r²SCAN with HSE06 band edges predicts that LaB6 on diamond(111) (remark: this method failed its lab check) has a Schottky barrier height for electrons of 4.46 eV and a Schottky barrier height for holes of 0.83 eV. r²SCAN+rVV10 with HSE06 band edges predicts that the Mg-ended potassium magnesium fluoride (001)/indium(101) interface has a Schottky barrier height for electrons of 4.26 eV. r²SCAN with HSE06 band edges gives the interface between ScCu and F-terminated diamond(100) (remark: this method failed its lab check) a Schottky barrier height for electrons of 0.41 eV and a Schottky barrier height for holes of 4.88 eV. r²SCAN with hybrid band edges predicts that a Sc<sub>0.9</sub>Si<sub>0.1</sub>O<sub>1.55</sub>/Si<sub>3</sub>Ge stack (remark: a learned potential made the glass; this method failed its lab check) has a conduction band offset (Sc<sub>0.9</sub>Si<sub>0.1</sub>O<sub>1.55</sub> minus Si<sub>3</sub>Ge) of 2.053 eV and a valence band offset (barrier for holes from Si<sub>3</sub>Ge into Sc<sub>0.9</sub>Si<sub>0.1</sub>O<sub>1.55</sub>) of 3.197 eV. r²SCAN+rVV10 with HSE06 band edges gives a PtCoO<sub>2</sub>(01-12)/zinc silicon arsenide (101) Schottky contact (remark: this method failed a lab check: a barrier's change between two metals on one substrate) a Schottky barrier height for electrons of 1.14 eV and a Schottky barrier height for holes of 0.56 eV. r²SCAN+rVV10 with HSE06 band edges predicts that the lanthanum gallate (100)/cobalt(0001) interface has a Schottky barrier height for electrons of 2.02 eV. r²SCAN+rVV10 with HSE06 band edges predicts that a Cu<sub>3</sub>Au(100)/barium orthostannate (001) Schottky contact (remark: this method failed a lab check: a barrier's change between two metals on one substrate) has a Schottky barrier height for electrons of 0.92 eV and a Schottky barrier height for holes of 3.50 eV. r²SCAN with hybrid band edges gives a Ta<sub>0.6</sub>Al<sub>0.4</sub>O<sub>1.8</sub>N<sub>0.2</sub>/4H-SiC stack (remark: a learned potential made the glass; this method failed a lab check: barrier for electrons) a conduction band offset (Ta<sub>0.6</sub>Al<sub>0.4</sub>O<sub>1.8</sub>N<sub>0.2</sub> minus 4H-SiC) of 0.389 eV. r²SCAN+rVV10 with HSE06 band edges predicts that a ZrIr<sub>3</sub>(100)/HoNiSb(100) Schottky contact (remark: this method failed a lab check: a barrier's change between two metals on one substrate; 4f levels left out) has a Schottky barrier height for electrons of 0.33 eV and a Schottky barrier height for holes of 0.08 eV. r²SCAN+rVV10 with HSE06 band edges predicts that a cobalt monosilicide (100)/hexagonal cadmium sulfide (11-20) Schottky contact (remark: this method failed a lab check: a barrier's change between two metals on one substrate) has a Schottky barrier height for electrons of 0.30 eV and a Schottky barrier height for holes of 1.89 eV. r2SCAN predicts that CoSi<sub>2</sub>(110) on Si(110) (remark: an idealized interface; this method failed its lab check) has an n-type SBH of 0.33 eV and a hole Schottky barrier height of 0.45 eV. r²SCAN+rVV10 with HSE06 band edges predicts that a La<sub>10</sub>Si<sub>8</sub>O<sub>3</sub>(10-10)/rhombohedral molybdenum disulfide (0001) Schottky contact (remark: this method failed a lab check: a barrier's change between two metals on one substrate) has a Schottky barrier height for electrons of 0.40 eV and a Schottky barrier height for holes of 1.01 eV. r²SCAN+rVV10 with HSE06 band edges gives the lithium tantalate (10−10)/copper(111) interface a Schottky barrier height for electrons of 1.45 eV. r²SCAN+rVV10 with HSE06 band edges predicts that a trimolybdenum silicide (110)/aluminum arsenide (110) Schottky contact (remark: this method failed a lab check: a barrier's change between two metals on one substrate) has a Schottky barrier height for electrons of 0.83 eV and a Schottky barrier height for holes of 1.15 eV. r²SCAN with HSE06 band edges gives the interface between Er<sub>3</sub>Si<sub>5</sub> and silicon(110), with Sb segregated at the interface (remark: this method failed its lab check; 4f levels left out) a Schottky barrier height for electrons of 0.27 eV and a Schottky barrier height for holes of 0.85 eV. r²SCAN with HSE06 band edges predicts that Lu3Si5 on InGaP2(001) (remark: this method failed a lab check: a barrier's change between two contacts on one III–V crystal; this method failed a lab check: a barrier's change between two nitrides or other such compounds on Si or Ge) has a Schottky barrier height for electrons of 0.55 eV and a Schottky barrier height for holes of 1.18 eV. r²SCAN+rVV10 with HSE06 band edges gives a tetragonal yttrium disilicide (001)/cesium chloride (110) Schottky contact (remark: this method failed a lab check: a barrier's change between two metals on one substrate) a Schottky barrier height for electrons of 3.80 eV and a Schottky barrier height for holes of 2.79 eV. r²SCAN+rVV10 with HSE06 band edges predicts that a niobium tetratelluride (110)/Cu<sub>2</sub>CdSnTe<sub>4</sub>(101) Schottky contact (remark: this method failed a lab check: a barrier's change between two metals on one substrate) has a Schottky barrier height for electrons of 0.38 eV and a Schottky barrier height for holes of 0.13 eV. r²SCAN+rVV10 with HSE06 band edges predicts that the molybdenum(100)/1L-WSSe (Se side down) contact (remark: this method failed a lab check: a barrier's change between two contacts, against spectra) has a Schottky barrier height for electrons of 0.791 eV and a Schottky barrier height for holes of 1.139 eV. r²SCAN+rVV10 with HSE06 band edges predicts that a Mo<sub>3</sub>B<sub>2</sub>(100)/manganese(II) fluoride (101) Schottky contact (remark: this method failed a lab check: a barrier's change between two metals on one substrate) has a Schottky barrier height for electrons of 2.11 eV and a Schottky barrier height for holes of 2.71 eV. r²SCAN+rVV10 with HSE06 band edges gives a cobalt disilicide (110)/calcium hydride iodide (001) Schottky contact (remark: this method failed a lab check: a barrier's change between two metals on one substrate) a Schottky barrier height for electrons of 1.91 eV and a Schottky barrier height for holes of 2.01 eV. r²SCAN+rVV10 with HSE06 band edges gives a thorium mononitride (100)/magnesium aluminate (100) Schottky contact (remark: this method failed a lab check: a barrier's change between two metals on one substrate) a Schottky barrier height for electrons of 1.23 eV and a Schottky barrier height for holes of 6.04 eV. r²SCAN+rVV10 with HSE06 band edges gives the zirconium silicon selenide/1L-ZrSe<sub>3</sub> contact (remark: this method failed a lab check: a barrier's change between two contacts, against spectra) a Schottky barrier height for electrons of 0.402 eV and a Schottky barrier height for holes of 0.822 eV. r²SCAN with HSE06 band edges gives the interface between ZrNi<sub>3</sub> and silicon(111) (remark: this method failed its lab check) a Schottky barrier height for electrons of 0.45 eV and a Schottky barrier height for holes of 0.67 eV.